Computed values

## Pnma Sb2Se3(100) on Pbam PbZrO3(100)
r²SCAN+rVV10 results
work of separation W_sep: 0.620 J m⁻²
shortest interatomic distance across the interface: 1.97 angstrom
interfacial dipole: 0.628 eV

## Cr2AlC(10-10) on a LiZnP(110) substrate
r²SCAN+rVV10 with HSE06 band edges results
remark: this method failed a lab check: a barrier's change between two metals on one substrate
Schottky barrier to the conduction band: 0.964 eV
Schottky barrier to the valence band: 0.888 eV